Computed values

Within PBE+rVV10L, Cu6PtNi in P4/mmm is found to have a D(E) averaged from about 0.2 eV below to about 0.2 eV above E_F of 0.495 states/eV per atom.

Li2CuBi in Fm-3m (external pressure of 16 GPa) was studied in AM05, where its D(E) averaged from about 0.2 eV below to about 0.2 eV above E_F equals 0.274 states/eV per atom and its average v_F equals 8.510 10⁵ m/s.

Within DFT-LDA, TiSnNbS6 in P3m1 (uniaxial strain ∥ [11-20]: -1%) is found to have a D(E) averaged from about 0.2 eV below to about 0.2 eV above E_F of 0.299 states/eV per atom.

NiCuAl2 in P4/mmm was studied in DFT (PBE), where its D(E) averaged from about 0.2 eV below to about 0.2 eV above E_F equals 0.228 states/eV per atom and its average v_F equals 9.215 10⁵ m/s.

Within DFT (PBE), MnFeNi6 in P4/mmm is found to have a D(E) averaged from about 0.2 eV below to about 0.2 eV above E_F of 0.716 states/eV per atom, a spin polarization near E_F of -43.35 % and a max. atomic spin moment m_s of 3.345 μB.

Experimentally, Ag (Fm-3m) has a shear modulus of 30.3 GPa (fcc), a Young's modulus of 82.7 GPa (fcc), a C11 of 124 GPa (fcc, 298 K) and a C12 of 90.7 GPa (fcc, single crystal, 298 K, adiabatic). silver was studied in revPBE, where its D(E) averaged from about 0.2 eV below to about 0.2 eV above E_F equals 0.280 states/eV per atom, its average v_F equals 13.81 10⁵ m/s, its G_VRH equals 24.53 GPa, its VRH-averaged elastic modulus E equals 66.61 GPa, its elastic stiffness c11 equals 95.75 GPa and its elastic stiffness c12 equals 69.21 GPa.

Within DFT (PBEsol), TaW3C2N2 in Pmm2 is found to have a D(E) averaged from about 0.2 eV below to about 0.2 eV above E_F of 0.212 states/eV per atom.

Within rVV10, MnFe2Co in Cmmm ((100) biaxial strain, ε = +4.5%) is found to have a D(E) averaged from about 0.2 eV below to about 0.2 eV above E_F of 1.262 states/eV per atom, an average v_F of 2.589 10⁵ m/s, a spin polarization near E_F of 10.37 % and a max. atomic spin moment m_s of 2.263 μB.

Pb5GeSi2 in Cm was studied in DFT-LDA, where its D(E) averaged from about 0.2 eV below to about 0.2 eV above E_F equals 0.193 states/eV per atom.

Within DFT (PBEsol), Zr2AgC in P6_3/mmc ((0001) biaxial strain, ε = -1%) is found to have a D(E) averaged from about 0.2 eV below to about 0.2 eV above E_F of 0.763 states/eV per atom, a strain energy E_s of 2.796 meV per atom and a mean in-plane stress σ_∥ (positive = tensile) of -2.747 GPa.

Within DFT (PBEsol), TiGeSi in F222 (uniaxial strain ∥ [100]: -1.5%) is found to have a D(E) averaged from about 0.2 eV below to about 0.2 eV above E_F of 0.373 states/eV per atom, a strain energy E_s of 3.074 meV per atom and a tension-positive uniaxial stress of -3.988 GPa.

Within DFT (PBEsol), SnGe9 in R3m (-2.4% uniaxial strain along [1-100]) (remark: doubtful: the k-mesh, or the interpolation on it, may be too coarse) is found to have a D(E) averaged from about 0.2 eV below to about 0.2 eV above E_F of 0.052 states/eV per atom.

Within optB88-vdW, Hf2CSi in Pmmn (external pressure of 6 GPa) is found to have a D(E) averaged from about 0.2 eV below to about 0.2 eV above E_F of 0.220 states/eV per atom.

Within DFT (PBEsol), Ni2SbBr in P-6m2 (at 10 GPa) is found to have a D(E) averaged from about 0.2 eV below to about 0.2 eV above E_F of 0.451 states/eV per atom and an average v_F of 5.012 10⁵ m/s.

Within r2SCAN+rVV10, ReMoSSe3 in P3m1 is found to have a D(E) averaged from about 0.2 eV below to about 0.2 eV above E_F of 0.449 states/eV per atom.

Ti3TaSi4 in Pmmm (uniaxial strain ∥ [001]: -3.6%) was studied in DFT (PBEsol), where its D(E) averaged from about 0.2 eV below to about 0.2 eV above E_F equals 0.606 states/eV per atom, its strain energy E_s equals 8.863 meV per atom and its tension-positive uniaxial stress equals -5.269 GPa.